Calculated properties

Q: What does EAM (force field) give for CoNi₄Al₃ (Cmmm, no. 65) (remark: doubtful: it relaxed to a cell whose proportions differ from the given one's by over 8%)?
A: The transverse speed of sound in a polycrystal is 3.208 km/s and the elastic Debye temperature is 473.3 K.

Task: estimate the PET-OMat-S (machine-learned potential) result for Sc₁₀Bi₃Sb₅Te₂ (Amm2, no. 38).
Answer: transverse speed of sound in a polycrystal 2.230 km/s and elastic Debye temperature 249.3 K

Task: estimate the r2SCAN result for TiV₃In₂ (Amm2, no. 38).
Answer: transverse speed of sound in a polycrystal 3.199 km/s and elastic Debye temperature 416.6 K

Q: What does PBEsol give for TiCu₂ (P6₃/mmc, no. 194)?
A: The transverse speed of sound in a polycrystal is 2.835 km/s and the elastic Debye temperature is 400.9 K.

Q: What does SevenNet-0 (machine-learned potential) give for Nd₂Bi₃SbO₈I₂ (I4mm, no. 107)?
A: The transverse speed of sound in a polycrystal is 1.759 km/s and the elastic Debye temperature is 217.9 K.

Task: estimate the PET-MAD-S 1.6 (machine-learned potential) result for Nb₆Ag₃Hg (Amm2, no. 38).
Answer: transverse speed of sound in a polycrystal 2.009 km/s and elastic Debye temperature 257.0 K

Task: estimate the SevenNet-0 (machine-learned potential) result for LuY₂FeCo₈ (R3m, no. 160).
Answer: transverse speed of sound in a polycrystal 1.946 km/s and elastic Debye temperature 268.1 K

Q: What does r2SCAN give for MgTa₂Se₃S (Pmn2₁, no. 31)?
A: The transverse speed of sound in a polycrystal is 2.614 km/s and the elastic Debye temperature is 318.4 K.

Q: What does r2SCAN give for ordered Hf₀.₅Zr₀.₅Ta₀.₅Nb₀.₅Sn (C2, no. 5)?
A: The transverse speed of sound in a polycrystal is 2.117 km/s and the elastic Debye temperature is 256.7 K.

Task: estimate the HSE06 result for Ca₃Cd₄ (Immm, no. 71).
Answer: transverse speed of sound in a polycrystal 1.980 km/s and elastic Debye temperature 213.1 K

Task: estimate the r2SCAN result for Sr₂CaPdAl₃Ge₂ (Amm2, no. 38).
Answer: transverse speed of sound in a polycrystal 2.964 km/s and elastic Debye temperature 347.8 K

Q: What does PET-OMat-S (machine-learned potential) give for Hg₂Mo₂NiIr₃ (I4mm, no. 107)?
A: The transverse speed of sound in a polycrystal is 2.127 km/s and the elastic Debye temperature is 282.3 K.